| compound | space group | theory | B_0 [GPa] |
|---|---|---|---|
| Co2HfSi2 | I4/mmm | PET-OMAD-S (machine-learned potential) | 189 |
| ordered Ga₀.₇₅Al₀.₂₅P | P4̄m2, #115 | PET-OMAD-S (machine-learned potential) | 79 |
| epsilon-HfH2 | I4/mmm | DFT (PBEsol) | 158 |
| K4HCl3 | Pm-3m | PET-OMAD-S (machine-learned potential) | 17 |
| NaLi3Br4 | Pm-3m | PET-OMAD-S (machine-learned potential) | 28 |
| BeZnS₂ | P4̄m2, #115 | SCAN | 90 |
| AuCuAl | F4̄3m, #216 | DFT-LDA | 131 |
| LuNi₂Ge₂ | I4/mmm, #139 | DFT (PBEsol) | 135 |